We ran r2SCAN meta-GGA on an O atom (bonded to 1 In, 1 Ga and 1 Zn; 2.95 Å from the defect) at an O vacancy (charge 0; the missing O was bonded to 3 In and 1 Ga; nearest metals In at 1.5 Å, Ga at 1.8 Å, In at 2.3 Å, In at 2.4 Å and Zn at 3.0 Å) in amorphous In-Ga-Zn-O (In:Ga:Zn = 3:1:2) (remark: not checked against measurements; a learned potential made the glass; it may ionize in a larger cell; with the core hole its sign may differ) and found that its O 1s BE shift (initial state only) vs. mean O BE of the defect-free film is 0.02 eV and its defect-induced initial-state shift in the O 1s binding energy of the same atom is 0.13 eV.

We ran r2SCAN meta-GGA on an O atom (bonded to 1 In and 3 Zn; 2.84 Å from the defect) at an O vacancy with one H 4.2 Å away (charge -1; as H on metal; the missing O was bonded to 1 In and 3 Zn; the metals nearest to the vacant site are Ga at 1.5 Å, In at 1.8 Å, Zn at 2.5 Å, Zn at 2.6 Å and Zn at 3.3 Å) in amorphous In-Ga-Zn oxide (In:Ga:Zn = 1:1:4) (remark: not checked against measurements; a learned potential made the glass; metals trap two of the electrons, and in HSE06 such forms are almost never as stable as charge +1; without the cell's charged background, about 0.2 eV higher per unit of positive charge; with the core hole its sign may differ) and found that its O 1s BE shift (initial state only) vs. mean O BE of the defect-free film is -0.17 eV and its defect-induced initial-state shift in the O 1s binding energy of the same atom is -0.11 eV.

When an O atom (bonded to 3 Ga; 2.50 Å from the defect) at an O vacancy holding two H (charge +2; as one H on metal and a hydroxyl; the missing O was bonded to 2 In and 2 Ga; nearest metals Ga at 1.8 Å, Ga at 1.9 Å, In at 2.7 Å, In at 3.2 Å and Ga at 3.5 Å) in a-InGaO (In:Ga = 2:1) is calculated with r2SCAN meta-GGA (remark: not checked against measurements; a learned potential made the glass; includes a lasting rearrangement of the glass; without the cell's charged background, about 0.2 eV higher per unit of positive charge; with the core hole its sign may differ), the O 1s BE shift (initial state only) vs. mean O BE of the defect-free film is 0.47 eV and the defect-induced initial-state shift in the O 1s binding energy of the same atom is -0.11 eV.

When an O atom (bonded to 1 In and 2 Ga; 3.34 Å from the defect) at interstitial H (charge -1; as a hydroxyl; nearest metals Ga at 2.6 Å, Ga at 2.6 Å, Ga at 2.8 Å, Ga at 2.8 Å and In at 3.0 Å) in a-InGaO (In:Ga = 1:5) is calculated with r2SCAN meta-GGA (remark: not checked against measurements; a learned potential made the glass; the structure isn't a minimum in HSE06; metals trap two of the electrons, and in HSE06 such forms are almost never as stable as charge +1; includes a lasting rearrangement of the glass; without the cell's charged background, about 0.2 eV higher per unit of positive charge; with the core hole its sign may differ), the O 1s BE shift (initial state only) vs. mean O BE of the defect-free film is 0.30 eV and the defect-induced initial-state shift in the O 1s binding energy of the same atom is 0.46 eV.

When an O atom (bonded to 2 In and 2 Zn; 3.23 Å from the defect) at interstitial H (charge -1; as a hydroxyl; nearest metals Zn at 2.0 Å, Zn at 2.3 Å, Zn at 2.5 Å, Zn at 2.5 Å and Zn at 2.8 Å) in amorphous In-Zn oxide (In:Zn = 1:5) is calculated with r2SCAN meta-GGA (remark: not checked against measurements; a learned potential made the glass; it may ionize in a larger cell; metals trap two of the electrons, and in HSE06 such forms are almost never as stable as charge +1; without the cell's charged background, about 0.2 eV higher per unit of positive charge; with the core hole its sign may differ), the O 1s BE shift (initial state only) vs. mean O BE of the defect-free film is 0.10 eV and the defect-induced initial-state shift in the O 1s binding energy of the same atom is 0.03 eV.

We ran r2SCAN meta-GGA on an O atom (bonded to 4 In; to 3 In and 1 Ga without the defect; 3.07 Å from the defect) at an O vacancy with one H 2.3 Å away (charge -1; as H on metal; the missing O was bonded to 4 In; the metals nearest to the vacant site are Ga at 1.6 Å, In at 2.2 Å, In at 2.3 Å, In at 2.6 Å and In at 3.7 Å) in a-InGaO (In:Ga = 3:1) (remark: not checked against measurements; a learned potential made the glass; it may ionize in a larger cell; metals trap two of the electrons, and in HSE06 such forms are almost never as stable as charge +1; without the cell's charged background, about 0.2 eV higher per unit of positive charge; with the core hole its sign may differ) and found that its O 1s BE shift (initial state only) vs. mean O BE of the defect-free film is -0.17 eV and its defect-induced initial-state shift in the O 1s binding energy of the same atom is -0.20 eV.

When an O atom (bonded to 4 In; 3.28 Å from the defect) at an O vacancy with one H 3.3 Å away (charge -1; as H on metal; the missing O was bonded to 3 In; the metals nearest to the vacant site are In at 1.4 Å, In at 1.9 Å, In at 2.3 Å, In at 3.1 Å and In at 3.8 Å) in amorphous In2O3 is calculated with r2SCAN meta-GGA (remark: not checked against measurements; a learned potential made the glass; metals trap two of the electrons, and in HSE06 such forms are almost never as stable as charge +1; without the cell's charged background, about 0.2 eV higher per unit of positive charge; with the core hole its sign may differ), the O 1s BE shift (initial state only) vs. mean O BE of the defect-free film is -0.40 eV and the defect-induced initial-state shift in the O 1s binding energy of the same atom is -0.04 eV.

We ran r2SCAN meta-GGA on an O atom (bonded to 3 In; 2.29 Å from the defect) at an O vacancy with one H 2.9 Å away (charge -1; as H on metal; the missing O was bonded to 3 In and 1 Zn; the metals nearest to the vacant site are In at 1.9 Å, In at 2.1 Å, Zn at 2.2 Å, In at 2.2 Å and In at 3.6 Å) in amorphous In-Ga-Zn oxide (In:Ga:Zn = 4:1:1) (remark: not checked against measurements; a learned potential made the glass; it may ionize in a larger cell; metals trap two of the electrons, and in HSE06 such forms are almost never as stable as charge +1; without the cell's charged background, about 0.2 eV higher per unit of positive charge; with the core hole its sign may differ) and found that its O 1s BE shift (initial state only) vs. mean O BE of the defect-free film is -0.76 eV and its defect-induced initial-state shift in the O 1s binding energy of the same atom is 0.03 eV.

When an O atom (neighbours Ga at 1.84 Å (which has 4 O), Ga at 1.88 Å (5 O), Ga at 1.93 Å (5 O)) in amorphous Ga-Zn oxide (Ga:Zn = 5:1) (defect-free, quenched sample 8) is calculated with r2SCAN meta-GGA (remark: not checked against measurements; a learned potential made the glass), the O 1s BE shift (initial state only) vs. mean O BE of the defect-free film is -0.30 eV.

We ran r2SCAN meta-GGA on an O atom (bonded to 1 In, 1 Ga and 1 Zn; 2.38 Å from the defect) at an O vacancy with one H 2.5 Å away (charge -1; as H on metal; the missing O was bonded to 2 In, 1 Ga and 1 Zn; the metals nearest to the vacant site are In at 1.6 Å, Ga at 1.7 Å, Zn at 2.3 Å, In at 2.6 Å and In at 3.5 Å) in amorphous In-Ga-Zn-O (In:Ga:Zn = 2:3:1) (remark: not checked against measurements; a learned potential made the glass; metals trap two of the electrons, and in HSE06 such forms are almost never as stable as charge +1; without the cell's charged background, about 0.2 eV higher per unit of positive charge; with the core hole its sign may differ) and found that its O 1s BE shift (initial state only) vs. mean O BE of the defect-free film is -0.53 eV and its defect-induced initial-state shift in the O 1s binding energy of the same atom is -0.07 eV.

When an O atom (bonded to 2 In and 2 Zn; 3.47 Å from the defect) at an O vacancy (charge +2; the missing O was bonded to 2 In and 2 Zn; nearest metals Zn at 2.2 Å, In at 2.5 Å, Zn at 2.6 Å, In at 2.6 Å and Zn at 3.3 Å) in a-InZnO (In:Zn = 1:2) is calculated with r2SCAN meta-GGA (remark: not checked against measurements; a learned potential made the glass; without the cell's charged background, about 0.2 eV higher per unit of positive charge; with the core hole its sign may differ), the O 1s BE shift (initial state only) vs. mean O BE of the defect-free film is 0.28 eV and the defect-induced initial-state shift in the O 1s binding energy of the same atom is 0.22 eV.

When an O atom (bonded to 3 In; 3.23 Å from the defect) at interstitial H (charge +1; as a hydroxyl; nearest metals Ga at 2.4 Å, Zn at 2.5 Å, In at 2.6 Å, In at 3.1 Å and Zn at 3.1 Å) in amorphous InGaZnO₄ quenched at 3 K/ps is calculated with r2SCAN meta-GGA (remark: not checked against measurements; a learned potential made the glass; without the cell's charged background, about 0.2 eV higher per unit of positive charge; with the core hole its sign may differ), the O 1s BE shift (initial state only) vs. mean O BE of the defect-free film is -0.30 eV and the defect-induced initial-state shift in the O 1s binding energy of the same atom is -0.01 eV.

When an O atom (bonded to 2 In and 2 Ga; 2.82 Å from the defect) at interstitial H (charge +1; as a hydroxyl; nearest metals Zn at 2.2 Å, In at 2.4 Å, In at 2.6 Å, Ga at 2.6 Å and In at 2.9 Å) in amorphous In-Ga-Zn-O (In:Ga:Zn = 3:1:1) is calculated with r2SCAN meta-GGA (remark: not checked against measurements; a learned potential made the glass; without the cell's charged background, about 0.2 eV higher per unit of positive charge; with the core hole its sign may differ), the O 1s BE shift (initial state only) vs. mean O BE of the defect-free film is 0.31 eV and the defect-induced initial-state shift in the O 1s binding energy of the same atom is -0.03 eV.

When an O atom (neighbours Ga at 1.82 Å (which has 4 O), Zn at 1.91 Å (4 O), Zn at 1.98 Å (4 O); 3.44 Å from the defect) at an O vacancy holding two H (charge 0; as two H on metals; the missing O was bonded to 2 Ga and 1 Zn; nearest metals Ga at 1.8 Å, Ga at 1.9 Å, Zn at 2.4 Å, Zn at 2.6 Å and Ga at 3.4 Å) in a-GaZnO (Ga:Zn = 1:1) is calculated with r2SCAN meta-GGA (remark: not checked against measurements; a learned potential made the glass; includes a lasting rearrangement of the glass; with the core hole its sign may differ), the O 1s BE shift (initial state only) vs. mean O BE of the defect-free film is -0.50 eV and the defect-induced initial-state shift in the O 1s binding energy of the same atom is -0.58 eV.

We ran r2SCAN meta-GGA on an O atom (bonded to 3 In and 1 Zn; 3.12 Å from the defect) at interstitial H (charge -1; as a hydroxyl; nearest metals In at 2.6 Å, In at 2.7 Å, In at 2.7 Å, In at 3.0 Å and In at 3.1 Å) in a-InZnO (In:Zn = 5:1) (remark: not checked against measurements; a learned potential made the glass; it may ionize in a larger cell; metals trap two of the electrons, and in HSE06 such forms are almost never as stable as charge +1; includes a lasting rearrangement of the glass; without the cell's charged background, about 0.2 eV higher per unit of positive charge; with the core hole its sign may differ) and found that its O 1s BE shift (initial state only) vs. mean O BE of the defect-free film is 0.40 eV and its defect-induced initial-state shift in the O 1s binding energy of the same atom is 0.25 eV.

When an O atom (bonded to 2 In and 2 Ga; 3.93 Å from the defect) at an O vacancy holding one H (charge -1; as H on metal; the missing O was bonded to 3 In; nearest metals In at 1.9 Å, In at 2.0 Å, In at 2.4 Å, In at 3.0 Å and Ga at 3.5 Å) in amorphous In-Ga-Zn oxide (In:Ga:Zn = 3:2:1) is calculated with r2SCAN meta-GGA (remark: not checked against measurements; a learned potential made the glass; metals trap two of the electrons, and in HSE06 such forms are almost never as stable as charge +1; without the cell's charged background, about 0.2 eV higher per unit of positive charge; with the core hole its sign may differ), the O 1s BE shift (initial state only) vs. mean O BE of the defect-free film is 0.32 eV and the defect-induced initial-state shift in the O 1s binding energy of the same atom is 0.03 eV.